Crystal, Space group, Case, Theory, Remark, Computed smallest direct gap [eV]
HgCd2S2Se, P3m1, +1.5% shear strain between [0001] and [11-20], DFT-PBE, doubtful: the gap is so narrow that the bands may be crossed or inverted, 0.076
ordered GaTe0.5Se0.5, -, 2D slab, PBE0@PBE, -, 2.641